{"formula": "LuVxNi1−xO3 (x = 0.625)", "sg": "Pnma", "case": "randomly substituted solid solution", "xc": "r²SCAN+U", "volume per atom [Å³/atom]": 10.8}